DFT results

Ge3SiO8 in R-3, No. 148 by r2SCAN => theoretical density 6.256 g/cm^3, avg. NN distance rNN 1.842 Å, unit cell dimension a 6.501 Å, unit cell dimension c 8.137 Å, average distance from the Ge site to its 6 nearest neighbors 1.919 Å
MgZnRb2F6 in Fm-3m, No. 225 by vdW-DF3-opt1 (remark: doubtful) => hole effective mass (harmonic mean over directions) 5.226 m_0
V5Sn in Cmmm, No. 65 by PET-OMat-S (machine-learned potential) => bulk modulus 164 GPa
Mg6TiO8 in Fm-3m, +0.75% uniaxial strain along [001] by MS1 => E_strained − E_unstrained 0.307 meV per atom, uniaxial stress (tension positive) 1.465 GPa